Formula & Space group & System & experiment & Functional & Result \\
\hline
Li2TaNbSe6 & R-3 & - & - & SevenNet-l3i5 (machine-learned potential) & min. optical phonon freq. at Γ (imag. as negative) -60.73 cm⁻¹ \\
Ge6Si5Sn & P3m1 & - & - & GFN1-xTB (tight binding) & min. optical phonon freq. at Γ (imag. as negative) 30.45 cm⁻¹ \\
Cs3NbO8 & I-42m & - & - & PBEsol & min. optical phonon freq. at Γ (imag. as negative) 34.62 cm⁻¹; mean electronic dielectric constant ε∞ 3.038; n∞ (orientational average) 1.743; Δn (ne − no) -0.005 \\
CaCl6LaNa & P312 & - & - & PBE & min. optical phonon freq. at Γ (imag. as negative) 40.12 cm⁻¹ \\
β-lead fluoride & - & - & electronic permittivity 2.9 (fluorite, approximate value), refractive index 1.766 (8-coordinated Pb, at 589 nm) & PBEsol & min. optical phonon freq. at Γ (imag. as negative) 108.9 cm⁻¹; mean electronic dielectric constant ε∞ 3.397; n∞ (orientational average) 1.843; Δn (ne − no) 0.000 \\
In3O14Si2Sr3Ta & P321 & - & - & PBEsol & min. optical phonon freq. at Γ (imag. as negative) -88.65 cm⁻¹ \\
Cl8ScV & P2 & - & - & SevenNet-l3i5+D3(BJ) (machine-learned potential) & min. optical phonon freq. at Γ (imag. as negative) 42.46 cm⁻¹ \\
InSe & I4/mcm & - & - & PBE & min. optical phonon freq. at Γ (imag. as negative) -81.51 cm⁻¹ \\
AsHfI & P3m1 & - & - & PET-OMAD-S+D3(BJ) (machine-learned potential) & min. optical phonon freq. at Γ (imag. as negative) 86.70 cm⁻¹ \\
ordered In0.75Ga0.125Al0.125N & Pm & - & - & SevenNet-l3i5+D3(BJ) (machine-learned potential) & min. optical phonon freq. at Γ (imag. as negative) 65.01 cm⁻¹ \\
AlGa2Sb3 & Imm2 & +3% uniaxial strain along [100] & - & PBE & min. optical phonon freq. at Γ (imag. as negative) 55.67 cm⁻¹ \\
Re3Fe3Ni2 & Amm2 & - & - & MACE-MPA-0 (machine-learned potential) & min. optical phonon freq. at Γ (imag. as negative) 88.09 cm⁻¹ \\
tin monosulfide & Pnma & +2% uniaxial strain along [001] & - & SevenNet-l3i5 (machine-learned potential) & min. optical phonon freq. at Γ (imag. as negative) 26.26 cm⁻¹ \\
TlAg2AsO4 & I-42m & - & - & SevenNet-l3i5 (machine-learned potential) & min. optical phonon freq. at Γ (imag. as negative) -26.42 cm⁻¹ \\
sodium niobate & Amm2 & - & - & SevenNet-l3i5 (machine-learned potential) & min. optical phonon freq. at Γ (imag. as negative) 49.23 cm⁻¹ \\
ordered Cd0.5Zn0.5S & P3m1 & - & - & PET-OMat-S (machine-learned potential) & min. optical phonon freq. at Γ (imag. as negative) 55.56 cm⁻¹ \\
NiPd & P-3m1 & - & - & PET-OMat-S (machine-learned potential) & min. optical phonon freq. at Γ (imag. as negative) 63.90 cm⁻¹ \\
ordered Zr0.5Ti0.5CoSb & P-4m2 & - & - & r²SCAN & min. optical phonon freq. at Γ (imag. as negative) 107.5 cm⁻¹ \\
Cd2HgS3 & I-4m2 & -2% biaxial strain in the (001) plane & - & r²SCAN & min. optical phonon freq. at Γ (imag. as negative) 26.06 cm⁻¹ \\
hafnium silicate & I41md & - & HfSiO4 (phase not stated): electronic permittivity 3.8 & PBEsol & min. optical phonon freq. at Γ (imag. as negative) -100.8 cm⁻¹; mean electronic dielectric constant ε∞ 4.360; n∞ (orientational average) 2.088; Δn (ne − no) 0.069 \\
GeSi2 & I-4m2 & - & - & LDA & min. optical phonon freq. at Γ (imag. as negative) 94.23 cm⁻¹ \\
K2GaBO4 & F-43m & at 7.5 GPa & - & r²SCAN & min. optical phonon freq. at Γ (imag. as negative) -245.4 cm⁻¹ \\
LiNaNbSe2 & P3m1 & - & - & PBE+D3(BJ) & min. optical phonon freq. at Γ (imag. as negative) 82.82 cm⁻¹ \\
GaN2Y & R-3m & - & - & PBE & min. optical phonon freq. at Γ (imag. as negative) 79.10 cm⁻¹; mean electronic dielectric constant ε∞ 9.143; n∞ (orientational average) 3.024 \\